| crystal | space group | case | method | result |
|---|---|---|---|---|
| Al4CuIr | I422, No. 97 | - | MS-PBEl | DOS within ~0.2 eV of EF 0.361 states/eV per atom |
| B19 IrW | - | -1.5% isotropic strain within the (010) plane | vdW-DF2 | DOS within ~0.2 eV of EF 0.687 states/eV per atom; average Fermi velocity 5.362 10⁵ m/s; E(ε) − E(0) 14.08 meV/atom; average in-plane normal stress (+ tensile, − compressive) -9.438 GPa |
| Mo2N | R-3m | - | HSE06 hybrid DFT | DOS within ~0.2 eV of EF 0.387 states/eV per atom; average Fermi velocity 4.992 10⁵ m/s |
| NbW | Cmmm, No. 65 | at 2.5 GPa | HSE06 hybrid DFT | DOS within ~0.2 eV of EF 0.601 states/eV per atom; average Fermi velocity 7.751 10⁵ m/s |